DFT-HSE06 predicts that tetragonal Au<sub>3</sub>Zr<sub>2</sub> [#129] has an electronic DOS in a window of about ±0.2 eV centered on the Fermi energy of 0.312 states/eV per atom.
SOGGA predicts that tetragonal InTi<sub>3</sub> [#123] has a volume of 17.5 A^3/atom.